| compound | case | theory | remark | energy of the transition state relative to the neutral dangling bond alone, H2 in the gas and an electron at the conduction edge of GaAs [eV] | energy of the final state relative to the neutral dangling bond alone, H2 in the gas and an electron at the conduction edge of GaAs [eV] |
|---|---|---|---|---|---|
| Ga dangling bond with two As and one O back-bond near the Al2O3/Ga-terminated GaAs(001) interface | 0.8 Å into the GaAs from interface 1, the upper cation-terminated (001) face of GaAs against Al2O3, total charge -1, reaction: Ga-H + H in a bond of the channel → bare Ga + H2 | HSE | one path at one site in one model; the H2 is bound to the site; an end point may not be fully relaxed; not checked against measurements | 0.49 | 0.37 |